H atom adsorbed on the Mo(321) surface by optB88-vdW//rev-vdW-DF2 (remark: the same calculation in rev-vdW-DF2 missed its lab check) -> formation energy (against H2(g)) -0.75 eV